Calculated properties

Mg₃CdTe₄ (space group P4̄m2, no. 115), magnesium-site scandium
functional: the study of a defect in HSE06 (with r²SCAN+rVV10's lattice and size correction)
defect's deepest level by HSE06, from the nearer band edge: 0.61 eV
dopant donor level below the conduction-band bottom, by HSE06: 0.61 eV

CdZn₂S₃ (space group Cc, no. 9), sulfur-site bromine
functional: a hydrogen-like model (on r²SCAN's band mass)
remark: a hydrogen-like estimate
defect's deepest level by HSE06, from the nearer band edge: 0.03 eV
Br's donor level below the conduction-band bottom, by HSE06: 0.03 eV

anti-bixbyite magnesium nitride, magnesium-site antimony
functional: the study of a defect in HSE06 (with r²SCAN's lattice and size correction)
defect's deepest level by HSE06, from the nearer band edge: 1.27 eV

Ca₃MoO₆ (space group R3̄, no. 148), molybdenum-on-calcium antisite defect
functional: the study of a defect in HSE06 (with r²SCAN's lattice and size correction)
defect's deepest level by HSE06, from the nearer band edge: 1.85 eV

Sr₃SbP (space group P2₁/c, no. 14), phosphorus-site sulfur
functional: a hydrogen-like model (on r²SCAN+rVV10's band mass)
remark: a hydrogen-like estimate
defect's deepest level by HSE06, from the nearer band edge: 0.01 eV
S's donor level below the conduction-band bottom, by HSE06: 0.01 eV

Cd₄Te₃Se (space group Pmm2, no. 25), tellurium-site iodine
functional: a hydrogen-like model (on r²SCAN's band mass)
remark: a hydrogen-like estimate
defect's deepest level by HSE06, from the nearer band edge: 0.01 eV
dopant donor level below the conduction-band bottom, by HSE06: 0.01 eV

BiSb₇Te₁₂ (space group C2/m, no. 12), vacant antimony site
functional: a hydrogen-like model (on r²SCAN+rVV10's band mass)
remark: a hydrogen-like estimate
defect's deepest level by HSE06, from the nearer band edge: 0.01 eV

Hg₃(BO₃)(PO₄) (space group Pna2₁, no. 33), oxygen-site fluorine
functional: a hydrogen-like model (on r²SCAN's band mass)
remark: a hydrogen-like estimate
defect's deepest level by HSE06, from the nearer band edge: 0.03 eV
dopant donor level below the conduction-band bottom, by HSE06: 0.03 eV

Cd₅TeSe₄ (space group P3m1, no. 156), selenium-site chlorine
functional: a hydrogen-like model (on r²SCAN+rVV10's band mass)
remark: a hydrogen-like estimate
defect's deepest level by HSE06, from the nearer band edge: 0.02 eV
Cl's donor level below the conduction-band bottom, by HSE06: 0.02 eV

Sr3BiP (space group P21/c), S on P's site
functional: a hydrogen-like model (on r²SCAN+rVV10's band mass)
remark: a hydrogen-like estimate
defect's deepest level by HSE06, from the nearer band edge: 0.01 eV
S's donor level below the conduction-band bottom, by HSE06: 0.01 eV

Tl₂HfO₃ (space group P2₁/m, no. 11), iron interstitial
functional: the study of a defect in HSE06 (with r²SCAN+rVV10's lattice and size correction)
defect's deepest level by HSE06, from the nearer band edge: 0.72 eV

Ga₂BiP (space group I4̄2d, no. 122), gallium-site tin
functional: a hydrogen-like model (on r²SCAN+rVV10's band mass)
remark: a hydrogen-like estimate
defect's deepest level by HSE06, from the nearer band edge: 0.00 eV
dopant donor level below the conduction-band bottom, by HSE06: 0.00 eV